Compound	Symmetry	Case	Functional	Result
ZrHfPbBaO6	Pmmm	+2% uniaxial deformation along [010], cell otherwise fixed	DFT-r2SCAN	mean distance to the nearest neighbour 2.262 Å; shortest distance from Pb to its first shell of neighbours 2.948 Å; longest distance from Pb to its first shell of neighbours 3.006 Å
GeSSe	-	sheet	DFT-PBEsol	mean distance to the nearest neighbour 2.465 Å; height between the outermost atoms 2.893 Å; lattice constant a 3.485 Å; mean distance from the Ge site to its 6 nearest neighbours 2.479 Å